{"formula": "calcium lanthanum titanium oxide CaLa3Ti4O12", "sg": "Pm, monoclinic", "case": "F_O center (site 7 of 8), 1 out of 24", "xc": "DFT-PBEsol", "electronic density of states near the Fermi level (within about 0.4 eV) [states/eV per atom]": 0.418}
{"formula": "barium platinum tin germanide BaPtSnGe2", "sg": "I4mm, tetragonal", "case": "Ag_Pt center, 1 out of 5", "xc": "DFT-PBEsol", "electronic density of states near the Fermi level (within about 0.4 eV) [states/eV per atom]": 0.349}
{"formula": "Au3Cu8", "sg": "C2/m", "case": "neutral Cu vacancy (site 3 of 4), 33-atom cell", "xc": "DFT-HSE06", "electronic density of states near the Fermi level (within about 0.4 eV) [states/eV per atom]": 0.241}
{"formula": "Hf4FePt intermetallic", "sg": "P4/mcc, tetragonal", "xc": "DFT-r2SCAN", "electronic density of states near the Fermi level (within about 0.4 eV) [states/eV per atom]": 0.937}
{"formula": "rhodium palladium nickel germanide RhPdNi2Ge2", "sg": "P4mm, tetragonal", "case": "neutral Pd_Ge center (next to 4 Ni, 4 Pd and 1 Rh), 24 atoms/cell", "xc": "r²SCAN+rVV10", "electronic density of states near the Fermi level (within about 0.4 eV) [states/eV per atom]": 0.680}
{"formula": "platinum lead silicide Pt5PbSi", "sg": "P4/mmm, tetragonal", "xc": "SG4", "electronic density of states near the Fermi level (within about 0.4 eV) [states/eV per atom]": 0.222}
{"formula": "silver copper oxide AgCuO2", "sg": "P6_3/mmc, hexagonal", "xc": "DFT-r2SCAN", "electronic density of states near the Fermi level (within about 0.4 eV) [states/eV per atom]": 0.209, "spin polarization near the Fermi level [%]": 43.85, "maximum site-projected spin moment [μB]": 0.979}
{"formula": "HfPtGa intermetallic", "sg": "P-62c, hexagonal", "xc": "DFT-HSE06", "electronic density of states near the Fermi level (within about 0.4 eV) [states/eV per atom]": 0.213}
{"formula": "C2Hf3N3Ti2", "sg": "R-3m, rhombohedral", "case": "neutral V_Hf center (next to 6 N), 40 atoms/cell", "xc": "r²SCAN+rVV10", "electronic density of states near the Fermi level (within about 0.4 eV) [states/eV per atom]": 0.236}
{"formula": "C2TeY4", "sg": "P2_1/m, monoclinic", "case": "Se_Te center, 1 out of 4", "xc": "DFT-HSE06", "electronic density of states near the Fermi level (within about 0.4 eV) [states/eV per atom]": 0.400}
{"formula": "calcium zinc silicide CaZn4Si3", "sg": "P4/mmm, tetragonal", "case": "neutral V_Ca center, 32 atoms/cell", "xc": "DFT-HSE06", "electronic density of states near the Fermi level (within about 0.4 eV) [states/eV per atom]": 0.183}
{"formula": "palladium indium sulfide Pd3In2S2", "sg": "R-3m, rhombohedral", "xc": "MS-B86bl", "electronic density of states near the Fermi level (within about 0.4 eV) [states/eV per atom]": 0.413}
{"formula": "GeN3Ti4", "sg": "P6_3/mmc, hexagonal", "case": "Sn_Ge center, dopant: Sn, 25%", "xc": "DFT-r2SCAN", "electronic density of states near the Fermi level (within about 0.4 eV) [states/eV per atom]": 0.460}
{"formula": "AlB2-type B2Ta", "case": "Hf_Ta center, 1 out of 8", "xc": "DFT-HSE06", "electronic density of states near the Fermi level (within about 0.4 eV) [states/eV per atom]": 0.267}
{"formula": "cadmium tin zinc oxide CdSn6ZnO8", "sg": "Pm, monoclinic", "case": "neutral V_Sn center (site 2 of 6), 32 atoms/cell", "xc": "r²SCAN+D3(BJ)", "electronic density of states near the Fermi level (within about 0.4 eV) [states/eV per atom]": 0.093}
{"formula": "As5Ca8P", "sg": "I-4, tetragonal", "case": "neutral V_Ca center (site 1 of 2), 28 atoms/cell", "xc": "MS-PBEl", "electronic density of states near the Fermi level (within about 0.4 eV) [states/eV per atom]": 0.480}
{"formula": "hafnium aluminum silicide Hf2AlSi2", "sg": "Immm, orthorhombic", "case": "neutral V_Si center, 30 atoms/cell", "xc": "DFT-HSE06", "electronic density of states near the Fermi level (within about 0.4 eV) [states/eV per atom]": 0.286}
{"formula": "V15Co", "sg": "Cmmm", "case": "neutral V vacancy (site 4 of 7), 32-atom cell", "xc": "r²SCAN+rVV10", "electronic density of states near the Fermi level (within about 0.4 eV) [states/eV per atom]": 1.340}
{"formula": "MgMnSn intermetallic", "sg": "P4/nmm, tetragonal", "case": "Ca_Mg center, 1 out of 8", "xc": "DFT-r2SCAN", "electronic density of states near the Fermi level (within about 0.4 eV) [states/eV per atom]": 0.426, "spin polarization near the Fermi level [%]": -23.73, "M_tot per cell [μB]": 31.36, "maximum site-projected spin moment [μB]": 4.098}
{"formula": "AuCu2NiSn2 intermetallic", "sg": "C2/m, monoclinic", "xc": "HSE03", "electronic density of states near the Fermi level (within about 0.4 eV) [states/eV per atom]": 0.281}
{"formula": "hafnium tungsten titanium oxide Hf2WTiO8", "sg": "C2, monoclinic", "case": "neutral V_O center (next to 1 Hf, 1 Ti and 1 W), 36 atoms/cell", "xc": "DFT-PBEsol", "electronic density of states near the Fermi level (within about 0.4 eV) [states/eV per atom]": 0.409, "spin polarization near the Fermi level [%]": 45.01, "M_tot per cell [μB]": 4.263, "maximum site-projected spin moment [μB]": 0.608}
{"formula": "La8NP3S3", "sg": "R-3m, rhombohedral", "xc": "DFT-r2SCAN", "electronic density of states near the Fermi level (within about 0.4 eV) [states/eV per atom]": 0.602}
{"formula": "Al6GaP6Sb", "sg": "Cm, monoclinic", "case": "In_Al center (site 4 of 6), 1 out of 18", "xc": "DFT-PBEsol", "electronic density of states near the Fermi level (within about 0.4 eV) [states/eV per atom]": 0.087}
{"formula": "yttrium gallium nitride Y7Ga3N2", "sg": "P2/m, monoclinic", "xc": "DFT-HSE06", "electronic density of states near the Fermi level (within about 0.4 eV) [states/eV per atom]": 0.310}